Li2Mg (space group C2/m) | r2SCAN+rVV10 | elastic shear modulus: 8 GPa | elastic modulus: 21 GPa
InGeSe3 (space group R-3) | vdW-DF3-opt2 | theoretical difference between the minimum direct gap and the fundamental band gap of the freestanding monolayer: 0.00 eV | monolayer ionization potential: 6.12 eV | vacuum potential step across an isolated monolayer: 0.00 eV | theoretical bulk-to-monolayer band-gap widening: 0.83 eV | isolated-layer net areal moment density m/A: 0 μB per nm²
Nb3AlC2 (space group P63/mmc) | r2SCAN meta-GGA | ρ: 6.79 g/cm^3 | signed distance to the hull of all other phases (positive above): -1 meV per atom | cohesive energy: 6.99 eV/atom | Fermi-level density of states: 0.24 per eV per atom
CaZn11 (space group I41/amd), (210) face | RPBE (remark: on (210), C next to Zn, O to Ca and Zn) | dissociation barrier of adsorbed CO2 (RPBE): 0.81 eV | activation barrier Ea for dissociating gaseous CO2 on the surface, calculated with the RPBE functional: 0.654 eV | RPBE dissociative adsorption energy of CO2 (adjacent fragments): 0.22 eV | RPBE transition-state energy for CO2 dissociation: 0.65 eV
Ni7Cu3 (space group C2/m) | r2SCAN meta-GGA | atomic volume: 10.7 Å³ per atom
KLa5Se8 (space group I-4) | r2SCAN+rVV10 | heat of formation: -2.29 eV/atom
Ta2MoS6 (space group Cm) | optB86b-vdW | heat of formation: -1.06 eV/atom
Y2InS (space group P63/mmc) | r2SCAN meta-GGA | elastic shear modulus: 41 GPa | elastic modulus: 102 GPa